Calculated properties

| formula | symmetry | case | theory | lowest optical phonon at the zone centre (negative if imaginary) [cm⁻¹] |
|---|---|---|---|---|
| L12 SnNi3 | Pm-3m, cubic | uniaxial [001] strain of +1.6%, laterally clamped | DFT-HSE06 | 135.2 |
| Y2CuAgC (yttrium copper silver carbide) | P4/mmm, tetragonal | - | DFT-HSE06 | 65.92 |